Calculated properties

compound  system  method  remark  result
amorphous indium-zinc oxide (5:1 In:Zn)  O atom (bonded to 3 In and 1 Zn; 2.61 Å from the defect) at interstitial H (charge -1; as H on metal; nearest metals In at 1.9 Å, In at 1.9 Å, In at 2.1 Å, In at 3.0 Å and In at 3.2 Å)  LAK on r²SCAN geometries  such values missed their lab check; a learned potential made the glass; usually not the lowest form at this charge  ¹⁷O quadrupolar coupling constant C_Q -1.38 MHz
amorphous InGaZnO4 (cooled at 270 K/ps)  O atom (bonded to 1 In, 1 Ga and 1 Zn; 2.33 Å from the defect) at interstitial H (charge +1; as a hydroxyl; nearest metals Ga at 2.3 Å, Ga at 2.5 Å, In at 3.2 Å, Ga at 3.4 Å and In at 3.5 Å)  r2SCAN  such values missed their lab check; a learned potential made the glass; includes a lasting rearrangement of the glass  ¹⁷O quadrupolar coupling constant C_Q -3.81 MHz; EFG asymmetry parameter η 0.85
amorphous In-Ga-Zn oxide (In:Ga:Zn = 2:3:1)  O atom (neighbours In at 2.04 Å (which has 5 O), In at 2.08 Å (6 O), In at 2.11 Å (6 O); 2.63 Å from the defect) at interstitial H (charge -1; as H on metal; nearest metals In at 1.8 Å, In at 2.1 Å, Ga at 2.9 Å, In at 3.0 Å and Ga at 3.4 Å)  LAK on r²SCAN geometries  such values missed their lab check; a learned potential made the glass; usually not the lowest form at this charge  ¹⁷O quadrupolar coupling constant C_Q 3.92 MHz; EFG asymmetry parameter η 0.51
amorphous indium-gallium oxide (1:2 In:Ga)  O atom (bonded to 1 In and 2 Ga; to 3 Ga without the defect; 1.99 Å from the defect) at an O vacancy (charge +2; the missing O was bonded to 2 In and 1 Ga; nearest metals Ga at 2.1 Å, In at 2.4 Å, In at 2.7 Å, Ga at 3.0 Å and Ga at 3.4 Å)  HSE06 on r²SCAN geometries  such values missed their lab check; a learned potential made the glass  ¹⁷O quadrupolar coupling constant C_Q 6.70 MHz
amorphous gallium-zinc oxide (1:1 Ga:Zn)  O atom (of a hydroxyl; neighbours Ga at 1.90 Å (which has 3 O), Zn at 1.96 Å (4 O); H at 1.008 Å; 1.01 Å from the defect) at interstitial H (charge -1; as a hydroxyl; nearest metals Ga at 2.2 Å, Ga at 2.4 Å, Zn at 2.4 Å, Zn at 2.6 Å and Zn at 2.7 Å)  LAK on r²SCAN geometries  such values missed their lab check; a learned potential made the glass; metals trap two of the electrons, and in HSE06 such forms are almost never as stable as charge +1; includes a lasting rearrangement of the glass  ¹⁷O quadrupolar coupling constant C_Q 4.43 MHz; EFG asymmetry parameter η 0.51
amorphous phase of In-Ga-Zn-O with 1:3:6 cation stoichiometry  O atom (of a hydroxyl; neighbours Zn at 1.98 Å (which has 5 O), Ga at 2.02 Å (5 O); H at 0.964 Å; 0.96 Å from the defect) at interstitial H (charge -1; as a hydroxyl; nearest metals Zn at 2.5 Å, Ga at 2.5 Å, In at 2.6 Å, Zn at 2.6 Å and Zn at 2.9 Å)  r2SCAN  such values missed their lab check; a learned potential made the glass; metals trap two of the electrons, and in HSE06 such forms are almost never as stable as charge +1; includes a lasting rearrangement of the glass; the sign means little, as η is near 1  ¹⁷O quadrupolar coupling constant C_Q -6.92 MHz; EFG asymmetry parameter η 0.99
amorphous phase of In-Ga-Zn-O with 10:1:1 cation stoichiometry  O atom (bonded to 4 In at 2.07 to 2.19 Å), defect-free, quenched sample 1  LAK on r²SCAN geometries  such values missed their lab check; a learned potential made the glass  ¹⁷O quadrupolar coupling constant C_Q -1.76 MHz
amorphous-phase In₂O₃  O atom (bonded to 4 In at 2.10 to 2.38 Å), defect-free, quenched sample 2  r²SCAN with semicore states  such values missed their lab check; a learned potential made the glass; the sign means little, as η is near 1  ¹⁷O quadrupolar coupling constant C_Q -2.24 MHz
amorphous In-Ga-Zn oxide (In:Ga:Zn = 4:2:3)  O atom (bonded to 1 In and 3 Zn at 1.89 to 2.13 Å), defect-free, quenched sample 3  r²SCAN with semicore states  such values missed their lab check; a learned potential made the glass  ¹⁷O quadrupolar coupling constant C_Q -2.57 MHz
amorphous In-Ga-Zn oxide (In:Ga:Zn = 5:1:6)  O atom (bonded to 2 In and 1 Zn; 2.91 Å from the defect) at an O vacancy (charge 0; the missing O was bonded to 2 In and 2 Zn; nearest metals Zn at 2.1 Å, In at 2.3 Å, Zn at 2.3 Å, In at 2.5 Å and Zn at 2.9 Å)  r2SCAN  such values missed their lab check; a learned potential made the glass; it may ionize in a larger cell  ¹⁷O quadrupolar coupling constant C_Q 3.55 MHz; EFG asymmetry parameter η 0.65
amorphous phase of In-Ga-Zn-O with 2:1:1 cation stoichiometry  O atom (bonded to 1 Ga and 3 Zn; 2.86 Å from the defect) at an O vacancy holding one H (charge +1; as H on metal; the missing O was bonded to 2 Ga and 1 Zn; nearest metals Ga at 1.9 Å, Zn at 1.9 Å, Ga at 2.4 Å, Ga at 2.4 Å and Ga at 3.4 Å)  LAK on r²SCAN geometries  such values missed their lab check; a learned potential made the glass  ¹⁷O quadrupolar coupling constant C_Q -2.79 MHz
amorphous In-Zn oxide (In:Zn = 2:1)  O atom (bonded to 3 In and 1 Zn; 3.02 Å from the defect) at interstitial H (charge +1; as a hydroxyl; nearest metals Zn at 2.4 Å, Zn at 2.5 Å, In at 2.6 Å, In at 2.7 Å and In at 2.9 Å)  r2SCAN  such values missed their lab check; a learned potential made the glass  ¹⁷O quadrupolar coupling constant C_Q -2.80 MHz; EFG asymmetry parameter η 0.42
amorphous gallium-zinc oxide (1:5 Ga:Zn)  O atom (bonded to 1 Ga and 3 Zn; to 1 Ga and 2 Zn without the defect; 3.67 Å from the defect) at an O vacancy (charge +2; the missing O was bonded to 4 Zn; nearest metals Zn at 2.4 Å, Zn at 2.5 Å, Zn at 2.5 Å, Zn at 2.7 Å and Zn at 3.6 Å)  LAK on r²SCAN geometries  such values missed their lab check; a learned potential made the glass  ¹⁷O quadrupolar coupling constant C_Q -2.51 MHz
amorphous-phase Ga₂O₃  O atom (bonded to 4 Ga; to 3 Ga without the defect; 3.51 Å from the defect) at interstitial H (charge -1; as H on metal; nearest metals Ga at 1.6 Å, Ga at 2.3 Å, Ga at 2.6 Å, Ga at 2.7 Å and Ga at 3.1 Å)  HSE06 on r²SCAN geometries  such values missed their lab check; a learned potential made the glass; usually not the lowest form at this charge; includes a lasting rearrangement of the glass; the sign means little, as η is near 1  ¹⁷O quadrupolar coupling constant C_Q -3.30 MHz
amorphous phase of In-Ga-Zn-O with 3:1:2 cation stoichiometry  O atom (bonded to 1 In, 1 Ga and 1 Zn; 3.95 Å from the defect) at an O vacancy (charge 0; the missing O was bonded to 3 In and 1 Zn; nearest metals Zn at 1.5 Å, In at 2.0 Å, In at 2.4 Å, In at 2.7 Å and In at 3.4 Å)  HSE06 on r²SCAN geometries  such values missed their lab check; a learned potential made the glass; includes a lasting rearrangement of the glass  ¹⁷O quadrupolar coupling constant C_Q -5.00 MHz
amorphous phase of In-Ga-Zn-O with 4:1:1 cation stoichiometry  O atom (bonded to 1 In and 2 Ga at 1.87 to 2.05 Å), defect-free, quenched sample 3  LAK on r²SCAN geometries  such values missed their lab check; a learned potential made the glass  ¹⁷O quadrupolar coupling constant C_Q 4.27 MHz
amorphous Ga-Zn oxide (Ga:Zn = 1:2)  O atom (bonded to 1 Ga and 2 Zn; 3.24 Å from the defect) at an O vacancy (charge 0; the missing O was bonded to 1 Ga and 2 Zn; nearest metals Zn at 1.4 Å, Ga at 1.5 Å, Zn at 2.2 Å, Ga at 3.2 Å and Ga at 3.5 Å)  HSE06 on r²SCAN geometries  such values missed their lab check; a learned potential made the glass  ¹⁷O quadrupolar coupling constant C_Q 4.77 MHz
amorphous In-Ga-Zn oxide (In:Ga:Zn = 1:1:2)  O atom (bonded to 2 Ga and 1 Zn; 2.62 Å from the defect) at interstitial H (charge -1; as a hydroxyl; nearest metals Zn at 2.5 Å, Zn at 2.6 Å, Ga at 2.9 Å, In at 3.4 Å and Ga at 3.5 Å)  HSE06 on r²SCAN geometries  such values missed their lab check; a learned potential made the glass; metals trap two of the electrons, and in HSE06 such forms are almost never as stable as charge +1  ¹⁷O quadrupolar coupling constant C_Q -4.45 MHz
amorphous indium-gallium oxide (1:5 In:Ga)  O atom (bonded to 1 In and 2 Ga at 1.83 to 2.16 Å), defect-free, quenched sample 1  LAK on r²SCAN geometries  such values missed their lab check; a learned potential made the glass  ¹⁷O quadrupolar coupling constant C_Q 4.21 MHz
amorphous Ga-Zn oxide (Ga:Zn = 5:1)  O atom (bonded to 2 Ga and 1 Zn; 3.73 Å from the defect) at an O vacancy holding one H (charge +1; as H on metal; the missing O was bonded to 2 Ga and 2 Zn; nearest metals Ga at 1.9 Å, Zn at 2.0 Å, Zn at 2.3 Å, Ga at 2.4 Å and Ga at 3.2 Å)  LAK on r²SCAN geometries  such values missed their lab check; a learned potential made the glass  ¹⁷O quadrupolar coupling constant C_Q 5.44 MHz
amorphous indium-gallium oxide (3:1 In:Ga)  O atom (bonded to 2 In and 1 Ga; 2.74 Å from the defect) at an O vacancy (charge 0; the missing O was bonded to 3 In and 1 Ga; nearest metals In at 1.9 Å, In at 2.2 Å, In at 2.5 Å, Ga at 3.1 Å and Ga at 3.5 Å)  r2SCAN  such values missed their lab check; a learned potential made the glass; it may ionize in a larger cell; includes a lasting rearrangement of the glass  ¹⁷O quadrupolar coupling constant C_Q 5.58 MHz; EFG asymmetry parameter η 0.81
amorphous phase of In-Ga-Zn-O with 1:2:1 cation stoichiometry  O atom (bonded to 2 Ga and 2 Zn; 2.86 Å from the defect) at an O vacancy holding two H (charge +2; as one H on metal and a hydroxyl; the missing O was bonded to 1 In, 2 Ga and 1 Zn; nearest metals Ga at 1.7 Å, Ga at 2.2 Å, In at 2.4 Å, Zn at 2.5 Å and Zn at 3.6 Å)  HSE06 on r²SCAN geometries  such values missed their lab check; a learned potential made the glass  ¹⁷O quadrupolar coupling constant C_Q 3.55 MHz
amorphous phase of In-Ga-Zn-O with 5:1:3 cation stoichiometry  O atom (bonded to 3 In and 1 Ga at 1.86 to 2.39 Å), defect-free, quenched sample 2  r2SCAN  such values missed their lab check; a learned potential made the glass; the sign means little, as η is near 1  ¹⁷O quadrupolar coupling constant C_Q -1.75 MHz; EFG asymmetry parameter η 0.93
amorphous indium-gallium oxide (2:1 In:Ga)  O atom (bonded to 3 In and 1 Ga; 3.12 Å from the defect) at an O vacancy holding one H (charge +1; as H on metal; the missing O was bonded to 2 In and 1 Ga; nearest metals Ga at 1.9 Å, In at 2.0 Å, In at 2.1 Å, Ga at 3.4 Å and In at 3.6 Å)  r2SCAN  such values missed their lab check; a learned potential made the glass  ¹⁷O quadrupolar coupling constant C_Q -1.19 MHz; EFG asymmetry parameter η 0.47
amorphous phase of In-Ga-Zn-O with 2:2:1 cation stoichiometry  O atom (bonded to 1 In, 1 Ga and 1 Zn; 3.48 Å from the defect) at interstitial H (charge -1; as a hydroxyl; nearest metals Zn at 2.5 Å, Ga at 2.5 Å, In at 2.8 Å, Zn at 2.8 Å and In at 3.0 Å)  r2SCAN  such values missed their lab check; a learned potential made the glass; metals trap two of the electrons, and in HSE06 such forms are almost never as stable as charge +1  ¹⁷O quadrupolar coupling constant C_Q 5.36 MHz; EFG asymmetry parameter η 0.62
amorphous phase of In-Ga-Zn-O with 3:1:1 cation stoichiometry  O atom (bonded to 2 In and 1 Ga; 3.79 Å from the defect) at interstitial H (charge +1; as a hydroxyl; nearest metals In at 2.5 Å, In at 2.8 Å, In at 2.9 Å, In at 3.1 Å and In at 3.1 Å)  HSE06 on r²SCAN geometries  such values missed their lab check; a learned potential made the glass  ¹⁷O quadrupolar coupling constant C_Q 4.86 MHz